Simulation summary

Q: What does r2SCAN with semicore states give for an O atom (bonded to 2 In and 1 Ga at 1.85 to 2.12 Å) in In-Ga-Zn oxide (amorphous, 3:1:2 metal atomic ratio) (pristine structure from quench run 1) (remark: such values missed their lab check; a learned potential made the glass)?
A: The electric quadrupole coupling constant C_Q of the O-17 nucleus is 5.05 MHz.

Q: What does DD-r2SCAN + one-dimensional multiphonon theory with HSE06 coupling give for interstitial Fe in beta-Si3N4 (space group P63/m) (net spin 2 μB at charge -2 and 1 μB at charge -3) (remark: the same atoms are lower as another defect; may be a broken-symmetry spin state; the carrier changes its orbital on the way; from an extrapolated curve; the repulsion is overstated; such values missed their lab check badly, and real capture can be far faster)?
A: The direct nonradiative multiphonon electron capture cross section at T = 300 K, initial charge state -2 is 1.7e-20 cm².